I4O12Sn (P-1), Sn_i by r²SCAN+rVV10 with HSE06 band edges (remark: further charges may be stable) → free-to-bound emission linewidth at 300 K (hole capture in charge state +3) 0.61 eV
ferroelectric orthorhombic HfO2, Al_i, in the growth limit that most favours this defect by r²SCAN with HSE06 band edges → ΔEf(q = +1) with the Fermi energy at the VBM 0.94 eV